When monoclinic LaOSe (P2$_1$/c, monoclinic) is calculated with hybrid DFT (HSE06), the magnetic moment is 0.00 μB/atom.

We ran r²SCAN+rVV10 on orthorhombic Nb$_2$MoO$_8$ (Cmcm, orthorhombic) and found that its magnetic moment is 0.00 μB/atom.

We ran DFT (r2SCAN) on orthorhombic CaBiMgO$_2$(AsO$_4$) (Pnma, orthorhombic) and found that its magnetic moment is 0.00 μB/atom.

When orthorhombic AgBi$_5$Ta$_4$O$_{18}$ (Pmc2$_1$, orthorhombic) is calculated with hybrid DFT (HSE06), the magnetic moment is 0.00 μB/atom.

We ran DFT (r2SCAN) on orthorhombic YMnWO$_6$ (Pna2$_1$, orthorhombic) (remark: the magnetic order is undecided) and found that its magnetic moment is 0.44 μB/atom.

When monoclinic GaAl$_2$Te$_3$ (C2/m, monoclinic) is calculated with HSE06+D3, the magnetic moment is 0.00 μB/atom.

When monoclinic Ru$_9$Pt$_8$Cu$_6$Au$_4$ (Cm, monoclinic) is calculated with DFT (r2SCAN), the magnetic moment is 0.00 μB/atom.

We ran DFT (r2SCAN) on triclinic GeV$_{16}$S$_{24}$ (P$\bar{1}$, triclinic) and found that its magnetic moment is 0.00 μB/atom.

When hexagonal Lu$_2$AgCuO$_4$ (P$\bar{6}$m2, hexagonal) is calculated with DFT (r2SCAN), the magnetic moment is 0.00 μB/atom.

We ran DFT (r2SCAN) on Lu4Pd2N (Fd-3m) and found that its magnetic moment is 0.00 μB/atom.

When rhombohedral Lu$_2$TeS$_2$ (R$\bar{3}$m, rhombohedral) is calculated with rev-vdW-DF2, the magnetic moment is 0.00 μB/atom.

When tetragonal V$_2$Ga$_5$ (P4/mbm, tetragonal) is calculated with DFT (r2SCAN), the magnetic moment is 0.00 μB/atom.